Computed values

- antifluorite Mg2C: TM median optical transition energy E_med 4.209 eV
- YScTa2Ir4Sb4 (P21), superlattice with 2/2 periodicity: r2SCAN meta-GGA (remark: doubtful: the result may have an error that comes from the set-up or the analysis) directional harmonic mean hole mass ⟨1/mh*⟩⁻¹ 0.673 m₀
- Ca3MgC (Pm-3m): PET-MAD-S 1.6 (machine-learned potential) bulk modulus B 32 GPa
- NiO (P42/mmc): WC bulk modulus B 207 GPa; vs measured: NiO (Fm-3m): bulk modulus 205 GPa
- HfTiZr2Ta4Ge4 (P4mm), superlattice with 2/2 periodicity: r2SCAN meta-GGA DOS near EF (about ±0.4 eV) 0.468 states/eV per atom
- Mg2Cd2CoCu3 (P4/mmm), superlattice with 2/2 periodicity: DFT-LDA (remark: doubtful: differences from other cells or methods may come from unequal k-meshes, smearings or other settings) maximum site-projected spin moment 0.655 μ_B
- MnSnNi6 (P4/mmm), superlattice with 1/1 periodicity: DFT-LDA volume per atom 11.2 A^3/atom
- gamma-TiAl (P4/mmm): DFT (PBEsol) volume per atom 15.8 A^3/atom